Formula, Space group, System, Functional, Substitution energy [eV]
ordered Ga₀.₂₅Al₀.₇₅As, #8, "Ge(Ga) defect (site 1 of 2), site fraction 1/4", r²SCAN, 1.71